First-principles data

- hcp cadmium metal(101̄0), 15.2 Å thick film: CHGNet 0.3.0 (machine-learned potential) surface energy 0.2 J/m2; vs measured: Cd (phase not stated): mean surface energy 0.675 J/m² (563 to 573 K)
- Ag₂Na₃Cl₅(100) (space group No. 12), 11.5 Å thick film: DFT-PBE surface energy 0.4 J/m2